First-principles data

formula  symmetry  case  theory  remark  result
monoclinic SrLa<sub>4</sub>Pb<sub>2</sub>GeBi  C2/m  (1 3 0) slab  r²SCAN  perhaps lowered by a distortion  surface formation energy 0.83 J/m2
monoclinic LiCuF<sub>4</sub>  P2<sub>1</sub>/c  -  r²SCAN  -  incompressibility 67 GPa
tetragonal AgHgCdInS<sub>4</sub>  I-4  (1 0 0) slab  r2SCAN+rVV10  -  surface formation energy 0.76 J/m2
triclinic cupric oxide  P-1  -  r2SCAN+U  -  formation energy with respect to competing phases 31 meV atom⁻¹